Computed values

CdGa (space group P-6m2, #187) was studied in TPSS (remark: doubtful), where its mean carrier speed at the Fermi energy equals 11.75 10⁵ m/s.
Within PBEsol, Si2GeGa (space group Cm) (remark: doubtful) is found to have a mean carrier speed at the Fermi energy of 8.522 10⁵ m/s.
Sr2Y (space group I4/mmm) (on the lattice of Sr2Ca) was studied in PBEsol, where its mean carrier speed at the Fermi energy equals 1.447 10⁵ m/s, its ρ0λ averaged over transport directions equals 23.19 10⁻¹⁶ Ω m², its (ρλ)_ab equals 18.91 10⁻¹⁶ Ω m² and its c-axis resistivity scaling figure of merit (ρ0λ) equals 42.36 10⁻¹⁶ Ω m².
Within PBEsol, PtRhIn2 (space group P4/mmm) (remark: doubtful) is found to have a mean carrier speed at the Fermi energy of 6.648 10⁵ m/s.
Within PBEsol, AgZn3 (space group I4/mmm, #139) (remark: doubtful) is found to have a mean carrier speed at the Fermi energy of 10.30 10⁵ m/s.
Within BEEF-vdW, NiSn (space group P63/mmc, #194) (at the lattice parameters of IrSn) (remark: doubtful) is found to have a mean carrier speed at the Fermi energy of 5.282 10⁵ m/s.
RuNi2Ag (space group R-3m) (on the lattice of CoNi2Ag) was studied in r²SCAN-L (remark: doubtful), where its mean carrier speed at the Fermi energy equals 3.327 10⁵ m/s.
Within PBEsol, Pd2In (space group R3m, #160) (remark: doubtful) is found to have a mean carrier speed at the Fermi energy of 6.216 10⁵ m/s.